Computed values

We ran r2SCAN+rVV10 on HfCl$_4$ on hydroxylated SrO-terminated tetragonal SrTiO$_3$(001) with 3.3 μ2-OH (Sr–OH–Sr) and 3.3 lattice OH per nm² (coverage 0.83 per nm², intact) (remark: the real surface's reconstruction is left out; the surface is metastable, as it has a lower form; a bond of the surface opens) and found that its closest bonding distance of adsorbate Cl to surface Sr is 2.93 Å, its closest bonding distance of adsorbate Hf to surface O is 2.03 Å and its largest-magnitude change in Hf-Cl bond length on adsorption (signed) is 0.192 Å.